Simulation summary

crystal; method; remark; Schottky barrier height for holes [eV]
crystalline MoOs gate on a-Al2O3, with 2 interfacial O atoms per nm²; r2SCAN with HSE06 band edges; "a learned potential made the glass; doubtful"; 4.058